DFT results

## ZrTe<sub>4</sub> (space group P2<sub>1</sub>/m)
r2SCAN meta-GGA results
total magnetic moment per atom: 0.00 μB/atom

## Cd<sub>2</sub>Sn<sub>2</sub>SbP<sub>3</sub> (space group C2)
r2SCAN meta-GGA results
total magnetic moment per atom: 0.00 μB/atom